DFT results

Compound  System  Functional  Ge-H Wiberg bond order (bond to the leaving group)  Central Ge atomic charge (IAO) [e]  Charge of the departing H atom in the intrinsic atomic orbital basis [e]  Wiberg bond index (WBI) for the incipient Ge–F bond
transition state in the aqueous cleavage of the Ge-H bond of GeH3-H by HF2⁻ with NH4⁺  3 further explicit waters, etchant at 1 mol/L, its parts already together, direct path with no adduct; at this point: Ge-F forms, Ge-H breaks and H transfer  ωB97M-V/SMD//B3LYP-D4  0.36  0.70  -0.23  0.36